Simulation summary

| compound | symmetry | case | functional | mean atomic volume [Å3/atom] |
|---|---|---|---|---|
| Mg3BeS2Se2 | R3m, #160 | - | DFT-r2SCAN | 22 |
| Li2BrI | P4/mmm, #123 | - | DFT (LDA) | 22 |
| VCoGe | Pnma | +2% biaxial strain in the (100) plane | PET-OMAD-S (machine-learned potential) | 13 |
| intermetallic Al2NiCu2 | I4/mmm, #139 | - | MACE-MPA-0 (machine-learned potential) | 12 |
| magnesium aluminum oxide (MgAl10O16) | R3m, #160 | - | PET-OMAD-S (machine-learned potential) | 9 |
| Ca2AlCrF10 | P-1 | at 6 GPa | SevenNet-l3i5+D3(BJ) (machine-learned potential) | 12 |
| W3Pd2 | I4/mmm | +1% biaxial strain in the (110) plane | EAM (force field) | 17 |
| cesium calcium zinc sulfide (Cs2CaZn2S4) | C2/m, #12 | - | PET-OMAD-S (machine-learned potential) | 26 |